Simulation summary

With r2SCAN+rVV10, we obtain for 3C-Ag(100) deposited on cation-ordered rock-salt Li3NbO4(100) a closest atomic contact across the interface of 2.52 Å and an interfacial dipole shift of 1.18 eV.
With HSE06 + SOC, we obtain for the Al0.3125In0.6875P–AlAs heterointerface on a (001) GaAs substrate a band offset CBM(AlAs) − CBM(In0.6875Al0.3125P) of -0.139 eV, a band offset VBM(In0.6875Al0.3125P) − VBM(AlAs) of -0.026 eV, a calculated bandgap of Al0.3125In0.6875P of 2.137 eV and a calculated bandgap of AlAs of 1.971 eV.
Calculations on the ScIr/3C-SiC(001) interface with r2SCAN with HSE06 band edges (remark: this method failed its lab check) yield an Ec − EF at the interface of 0.72 eV and an EF − Ev at the interface of 1.51 eV.
Calculations on Cmce Ba2PdF6(100) on I4/mmm SnF4(001) with r2SCAN+rVV10 with HSE06 band edges yield a band offset VBM(Ba2PdF6) − VBM(SnF4) of 4.33 eV and a band offset CBM(Ba2PdF6) − CBM(SnF4) of 2.81 eV.
Calculations on tetragonal Zr2Ni(110) deposited on orthorhombic RuP2(010) with r2SCAN+rVV10 yield a closest atomic contact across the interface of 2.55 Å and an interfacial dipole shift of -1.71 eV.
Calculations on Se substituting for Si at the MoSi2(110)/Si(001) interface (areal density 1.12 × 10¹⁴ cm⁻²) with HSE06 (remark: the reference site may not be converged; an idealized interface; the same calculation in r2SCAN failed its lab check) yield a segregation energy relative to bulk silicon of -2.30 eV, a ΔE_seg (MoSi2 bulk → interface) of -2.88 eV and a partition energy in MoSi2 relative to Si of 0.58 eV.
Calculations on Zn in contact with a-ZrO2 with r2SCAN with HSE06 band edges (remark: a learned potential made the glass; doubtful) yield an EF − Ev at the interface of 3.895 eV.
Calculations on a substitutional B impurity (Ge or Si site) at the SiO2/Si0.75Ge0.25(001) interface (areal density 1.66 × 10¹⁴ cm⁻²) with HSE06 (remark: an idealized interface; this method failed its lab check) yield a ΔE_seg (Si0.75Ge0.25 bulk → interface) of -0.40 eV.
Calculations on Fd-3m La2Zr2O7(110) on Fd-3m Ca2Ta2O7(110) with r2SCAN+rVV10 with HSE06 band edges yield a band offset VBM(La2Zr2O7) − VBM(Ca2Ta2O7) of -1.46 eV and a band offset CBM(La2Zr2O7) − CBM(Ca2Ta2O7) of 0.37 eV.
Calculations on orthorhombic MgTe2O5(110) deposited on tetragonal Ba2ZrO4(110) with r2SCAN+rVV10 yield an interfacial work of separation of 1.12 J m⁻², a closest atomic contact across the interface of 2.03 Å and an interfacial dipole shift of 1.25 eV.
Calculations on Al(001) on an anatase-structured TiO2(001) substrate with r2SCAN+rVV10 (remark: this method failed its lab check) yield an interfacial work of separation of 1.16 J m⁻², a work of adhesion Wad (at most 2γ_metal) of 1.16 J m⁻² and a wetting angle of 92 deg.
With r2SCAN+rVV10, we obtain for I-42d CuInTe2(001) on P4/nmm SnO(001) an interfacial work of separation of 0.32 J m⁻², a closest atomic contact across the interface of 2.66 Å and an interfacial dipole shift of 1.45 eV.
With r2SCAN with hybrid band edges, we obtain for a-Y0.7B0.3O1.5/GaN (remark: a learned potential made the glass; this method failed a lab check: barrier for electrons) a conduction band discontinuity (Y0.7B0.3O1.5 relative to GaN) of 2.172 eV.
Calculations on the PdPb2/Si(001) interface with r2SCAN with HSE06 band edges (remark: this method failed its lab check) yield an Ec − EF at the interface of 0.66 eV and an EF − Ev at the interface of 0.46 eV.
Calculations on ZrNi on Ge(001) with r2SCAN yield an energy per unit interface area of 0.06 J m⁻².
With r2SCAN, we obtain for the VPt/SiGe(001) interface an energy per unit interface area of 0.24 J m⁻².
Calculations on Cr(110) on an IrSi(010) substrate with r2SCAN+rVV10 yield an interfacial work of separation of 4.55 J m⁻², a work of adhesion Wad (at most 2γ_metal) of 4.55 J m⁻², a wetting angle of 63 deg and an equilibrium interface separation deq of 2.04 Å.
Calculations on AlTi on amorphous Al2O3 with r2SCAN with HSE06 band edges (remark: a learned potential made the glass; doubtful) yield an EF − Ev at the interface of 4.611 eV.
Calculations on a t-HfO2(101)/tetragonal HgCdTe2(100) [zincblende (110)] stack with r2SCAN+rVV10 with HSE06 band edges yield a band offset VBM(HfO2) − VBM(HgCdTe2) of -3.68 eV and a band offset CBM(HfO2) − CBM(HgCdTe2) of 2.19 eV.
With r2SCAN, we obtain for the CoAl/ZnTe(001) interface an energy per unit interface area of 1.15 J m⁻².
Calculations on t-ZrO2(001) deposited on tetragonal WSi2(001) with r2SCAN+rVV10 (remark: an idealized interface; this method failed its lab check) yield a relaxed-ion inverse interface capacitance of 0.0 m²/F and a relaxed-ion interfacial contribution to the equivalent oxide thickness of 0.0 Å.
With r2SCAN, we obtain for Tc3Mo on amorphous SiO2 (remark: a learned potential made the glass) an effective gate work function φm,eff of 4.286 eV and a vacuum WF of the gate electrode with the dielectric removed of 4.135 eV.
With r2SCAN+rVV10 with HSE06 band edges, we obtain for Ir(111) on a SrO(001) substrate an Ec − EF at the interface of 2.94 eV.
Calculations on Fm-3m LaMg3(110) on P42/nmc ZrO2(100) with r2SCAN+rVV10 with HSE06 band edges (remark: this method failed a lab check: a barrier's change between two metals on one substrate) yield an Ec − EF at the interface of 1.03 eV and an EF − Ev at the interface of 4.66 eV.
Calculations on orthorhombic PtGe2(101) on a half-Heusler YNiSb(100) substrate with r2SCAN+rVV10 with HSE06 band edges (remark: this method failed a lab check: a barrier's change between two metals on one substrate) yield an Ec − EF at the interface of 0.23 eV and an EF − Ev at the interface of 0.17 eV.
Calculations on tetragonal ZrSiS(001) on a cubic SrZrO3(110) substrate with r2SCAN+rVV10 with HSE06 band edges (remark: this method failed a lab check: a barrier's change between two metals on one substrate) yield an Ec − EF at the interface of 1.42 eV and an EF − Ev at the interface of 3.43 eV.
Calculations on amorphous Si0.8Al0.2N1.27 on GaN with r2SCAN (remark: a learned potential made the glass) yield an insulator density of 2.763 g/cm³ and an electronic dielectric constant of the gate insulator of 3.829.
Calculations on tetragonal Ca4As2O(001) deposited on tetragonal PdS(001) with r2SCAN+rVV10 yield an interfacial work of separation of 1.56 J m⁻², a closest atomic contact across the interface of 2.37 Å and an interfacial dipole shift of -1.35 eV.
Calculations on the CoP/ZnO(000-1) interface with r2SCAN yield an energy per unit interface area of 1.12 J m⁻².
With HSE06, we obtain for interfacial In occupying an Ge-or-Si site in the C49-TiSi2(010)/Si0.5Ge0.5(001) contact (areal density 1.62 × 10¹⁴ cm⁻²) (remark: a nearly equal site gives another shift; an idealized interface; the same calculation in r2SCAN failed its lab check) a ΔE_seg (Si0.5Ge0.5 bulk → interface) of -1.09 eV, a segregation energy from bulk C49-TiSi2 of -1.38 eV, a partition energy between C49-TiSi2 and Si0.5Ge0.5 (E in C49-TiSi2 minus E in Si0.5Ge0.5) of 0.30 eV and a ΔΦBn (doped − undoped) of 0.27 eV.
With r2SCAN+rVV10, we obtain for cubic V3Sn(110) deposited on rhombohedral PdCoO2(0001) an interfacial work of separation of 6.04 J m⁻², a closest atomic contact across the interface of 2.37 Å and a contact potential difference Φ(V3Sn) − Φ(PdCoO2) of -0.68 eV.
Calculations on Ir2Si on Si(001), with segregated In with r2SCAN yield an energy per unit interface area of 0.07 J m⁻².